Computed values

Calculations on P on O's site in monoclinic HfO2 (P21/c) (charge 0, spin 1/2, on the O site with 3 Hf at a mean 2.08 Å, about C1 symmetry, nucleus: O with 4 Hf at 2.16 to 2.24 Å, 2.76 Å from the atom with the most spin) with PBEsol on HSE06 geometries (remark: this charge is never the stable one) yield a ¹⁷O Fermi contact term of -34.4 MHz, a ¹⁷O anisotropic hfi parameter (A∥ − a)/2 of -10.5 MHz, a ¹⁷O quadrupole coupling constant of -0.58 MHz and a N↑ − N↓ in the atom's Voronoi cell of 0.079 electrons. With DD-PBE0 on HSE06 geometries, we obtain for Al on Si's site in alpha-quartz SiO2 (P3221) (charge +1, spin 1, about C2 symmetry, nucleus: O with 1 Si at 1.69 Å and 1 Al at 1.80 Å, with the most spin, mean of 2 alike) (remark: HSE06, which gave the structure, may spread the hole too far) a ¹⁷O Fermi contact term of -30.8 MHz, a ¹⁷O anisotropic hfi parameter (A∥ − a)/2 of -65.6 MHz, a ¹⁷O quadrupole coupling constant of -14.6 MHz and a N↑ − N↓ in the atom's Voronoi cell of 0.871 electrons.